{"formula": "ZrSe2 (0001) covered by WSi2 (001)", "xc": "r2SCAN+rVV10", "remark": "this method failed a lab check: work of separation", "work of separation W_sep [J/m²]": 0.757}
{"formula": "Fe4N (100) covered by YSb (100)", "xc": "r2SCAN+rVV10", "work of separation W_sep [J/m²]": 2.26, "shortest film–substrate distance [Å]": 2.55, "contact potential difference [eV]": -0.0283}